First-principles data

TiAl (Pmma), (010) surface, 13.5 Å film by hybrid DFT (HSE06) -> E_vac − EF 4.02 eV
Ce2Ru2Al, (010) film, about 10 Å thick, with La for the outermost Ce by hybrid DFT (HSE06) -> E_vac − EF 2.47 eV
Ta3Nb4Rh, (110) film, about 9 Å thick by DFT (r2SCAN) -> E_vac − EF 4.61 eV
MgSc2Ir (P4/mmm), (110) surface, 4.4 Å film by DFT (r2SCAN) -> E_vac − EF 3.44 eV
monoclinic Zr2Ti3Ni2(110) surface (C2/m), film thickness 14.3 Å by DFT (LDA) -> E_vac − EF 3.52 eV
orthorhombic MoInO4(010) surface (Cmmm), film thickness 10.2 Å by r²SCAN+rVV10 -> E_vac − EF 4.81 eV
monoclinic Ni2GaS3(010) surface (Cc), film thickness 5.4 Å by DFT-PBEsol -> E_vac − EF 5.42 eV
Sc2Ti2Sn2O (I4/mmm), (100) surface, 4.1 Å film by hybrid DFT (HSE06) -> E_vac − EF 3.45 eV